crystal & space group & theory & average volume per atom [Å3/atom] \\
\hline
Pb$_{3}$V$_{2}$O$_{7}$ & I4/mmm, No. 139 & DFT (r2SCAN) & 12.7 \\
MnCoNi$_{4}$Al$_{4}$ & P4mm, No. 99 & DFT-PBE & 12.1 \\